Task: estimate the DFT-r2SCAN result for CuEr2KS4 [Cmcm, #63].
Answer: DOS effective mass md* of the conduction band 0.95 mₑ, CB effective density of states at 300 K 2.3e+19 cm⁻³, energy separation to the next conduction band 0.00 eV, hole effective mass mh* 0.92 mₑ, mh* (DOS) 1.3 mₑ and VB effective density of states at 300 K 3.5e+19 cm⁻³

Task: estimate the DFT-r2SCAN result for LaMg6Cu6 [Immm].
Answer: ε2^inter(0.5 eV) 177, ε2^inter(0.75 eV) 81, ε2^inter(1 eV) 45, ε2^inter(1.25 eV) 26, ε2^inter(1.5 eV) 16 and ε2^inter(2 eV) 11

Q: What does DFT-r2SCAN give for AgZnInF6 [P-31c]?
A: The indium 5p occupation number per atom is 0.5, the centroid of the occupied In 5p PDOS (E_VBM = 0) is -5.08 eV, the fluorine 2p occupation number per atom is 5.6 and the centroid of the occupied F 2p PDOS (E_VBM = 0) is -4.20 eV.

Q: What does r2SCAN+U give for F4MnSr [Cmc2_1, #36]?
A: The electron m* (∥ c) is 0.60 mₑ, the conduction-band effective mass along b is 0.60 mₑ and the electron effective mass along the a axis is 0.62 mₑ.